First-principles data

At the optB88-vdW//rev-vdW-DF2 level, SiH overlayer on δ-Ni2Si(100) with Ni termination (Miller indices for b < a < c) (1.05 nm² cell) (remark: not checked against measurements) shows a mean formation energy per adsorbate (1.0 per nm², against SiH4(g) and H2(g)) of -0.76 eV, a mean formation energy per adsorbate (7.6 per nm², against SiH4(g) and H2(g)) of -0.85 eV, a mean formation energy per adsorbate (9.6 per nm², against SiH4(g) and H2(g)) of -0.77 eV and a mean formation energy per adsorbate (11.5 per nm², against SiH4(g) and H2(g)) of -0.67 eV.
According to r2SCAN-D4//ωB97X-D3(BJ), the gas-phase dissociation AlMe2(NHtBu) → AlMe2 + NHtBu (remark: not checked against measurements) has a bond dissociation energy at 0 K of 4.10 eV.
At the r²SCAN level, a periodically ordered alloy containing 1 In_Ga per 2 Ga lattice sites in GaN [P63mc, #186] (wurtzite structure, neutral GaInN2 cell of symmetry P3m1, In fills whole (0001) planes, in shear on (10-10) along [-12-10], other stresses relaxed) shows a strain normal to the plane (at 1.4% shear strain) of 0.0 %, a strain normal to the plane (at 3.5% shear strain) of 0.1 %, a strain normal to the plane (at 7% shear strain) of 0.4 %, a strain normal to the plane (at 10.5% shear strain) of 0.9 %, a strain normal to the plane (at 14% shear strain) of 1.5 % and a strain normal to the plane (at 17.5% shear strain) of 2.1 %.
According to r2SCAN-D4/SMD//B3LYP-D4, neutral aqueous hydrolysis of Si(OH)F2–OSiH3 (a cluster mimicking SiO2) at the Si–O bond (3 further explicit waters, in pure water, associative path) (remark: this method missed its lab check; the change with temperature is unreliable) has a log10 of the Eyring rate per bond in s⁻¹ (80 °C, in pure water) of 5.9 and a log10 of the Eyring rate per bond in s⁻¹ (160 °C, in pure water) of 5.7.
According to rev-vdW-DF2, IrF2 adsorbed on Al/Ir-terminated IrAl(110) (remark: this method missed its lab check) has a formation energy (against Ir(s), HF(g) and H2(g)) of 0.72 eV.
According to LAK + Boltzmann transport with a constant relaxation time, LaAl2Ge2 [P-3m1, #164] (r2SCAN structure) (remark: the same calculation in r2SCAN missed its lab check on Hall coefficients for a constant mean free path; so anisotropic that a polycrystal's value can lie far from the mean) has an ordinary weak-field Hall coefficient at 295 K (negative if electron-like) (field along a) of -0.542 ×10⁻¹⁰ m³/C, an ordinary weak-field Hall coefficient at 295 K (negative if electron-like) (field along c) of -1.75 ×10⁻¹⁰ m³/C and an ordinary weak-field Hall coefficient at 295 K (negative if electron-like) (averaged over directions) of -0.945 ×10⁻¹⁰ m³/C.
According to binary-encounter-Bethe (BEB) theory on Hartree-Fock orbitals with an ωB97M-V threshold, gaseous AlCl2(OH2) (name: aquadichloroaluminium) (remark: not checked against measurements) has a total electron-impact ionization cross section at 8 eV of 0.0711 Å², a total electron-impact ionization cross section at 10 eV of 0.473 Å², a total electron-impact ionization cross section at 12 eV of 0.817 Å², a total electron-impact ionization cross section at 15 eV of 2.31 Å², a total electron-impact ionization cross section at 20 eV of 5.02 Å² and a total electron-impact ionization cross section at 30 eV of 8.49 Å².
At the r2SCAN with HSE06 band edges level, zirconium-site potassium (K(Zr)) in ferroelectric orthorhombic ZrO2 (with the pure elements as reservoirs) (remark: not checked against measurements) shows a formation energy with Fermi level in mid gap of 8.36 eV and a most stable charge with Fermi level in mid gap of -3 e.
At the LDA level, wurtzite GaN co-doped with Ca (12.5% of cation sites) and Ti (12.5% of cation sites) (stress-free, one quasi-random Ga36Ca6Ti6N48 cell, lowest unconstrained path found for polarization reversal in 48 formula units) (remark: not checked against measurements) shows a switching barrier of 78.1 meV per formula unit.
According to HSE06, polar orthorhombic (Pca21) ZrO2 with Y on 12.5% of the cation sites and F on 6.25% of the anion sites (stress-free, one quasi-random Zr28Y4O60F4 cell, single domain, axis 1 the long one and 3 along the polarization as counted from fluorite) (remark: not checked against measurements) has a piezoelectric constant e33 of -1.12 C/m², a piezoelectric constant e31 of -1.63 C/m², a piezoelectric constant e32 of -1.42 C/m², a piezoelectric constant e15 of -0.26 C/m² and a piezoelectric constant e24 of 0.57 C/m².
At the HSE06 on r2SCAN geometries level, a Ga atom (with a share of the trapped electrons; neighbours O at 1.90, 1.90 and 1.96 Å; H at 1.86 Å; nearest metal Ga at 2.43 Å; 1.58 Å from the defect) at an O vacancy holding one H (charge -1; as H on metal; the missing O was bonded to 3 Ga; nearest metals Ga at 1.6 Å, Ga at 1.8 Å, Ga at 2.1 Å, Ga at 3.4 Å and Ga at 3.4 Å) in amorphous Ga-Zn oxide (Ga:Zn = 5:1) (remark: such values missed their lab check; a learned potential made the glass; metals trap two of the electrons, and in HSE06 such forms are almost never as stable as charge +1) shows a quadrupole coupling C_Q of ⁷¹Ga of -21.2 MHz and a field-gradient asymmetry η of 0.12.
According to r²SCAN, an O atom (bonded to 1 In and 2 Ga; 3.40 Å from the defect) at interstitial H (charge -1; as a hydroxyl; nearest metals Zn at 2.5 Å, Zn at 2.6 Å, In at 2.6 Å, In at 2.8 Å and Ga at 2.8 Å) in amorphous In-Ga-Zn oxide (In:Ga:Zn = 2:1:1) (remark: not checked against measurements; a learned potential made the glass; metals trap two of the electrons, and in HSE06 such forms are almost never as stable as charge +1; includes a lasting rearrangement of the glass; without the cell's charged background, about 0.2 eV higher per unit of positive charge; with the core hole its sign may differ) has an initial-state O 1s binding-energy shift (relative to its element's mean in the defect-free film) of 0.32 eV and an initial-state O 1s binding-energy shift (relative to the same atom without the defect) of 0.15 eV.
At the CCSD(T)//ωB97X-D3(BJ) level, gaseous ZrH3 (name: zirconium trihydride) (remark: not checked against measurements; a ground state's spin is unsure) shows an adiabatic electron affinity of 0.71 eV and an anion vertical detachment energy of 0.81 eV.
According to B2GP-PLYP-D3(BJ)//ωB97X-D3(BJ), gaseous WCp(NO) (name: (cyclopentadienyl)(nitrosyl)tungsten) (remark: not checked against measurements; spin-contaminated) has an anion vertical detachment energy of 1.67 eV.
At the r2SCAN-D4/SMD//B3LYP-D4 with no outer waters and a literature proton hydration energy level, the aqueous equilibrium [CdF3(H2O)2]⁻ ⇌ [CdF3(OH)]²⁻ + H2O + H⁺ (remark: the same calculation in ωB97M-V/SMD missed its lab check; the method's mean absolute error on like measurements is 4.0 log units) shows a pKa at 25 °C of 14.5.
At the r²SCAN level, V(As)-mediated P(As) diffusion in zincblende GaAs [F-43m, #216] (path: the lowest for long-range travel, charge +1) shows a migration barrier of 2.55 eV.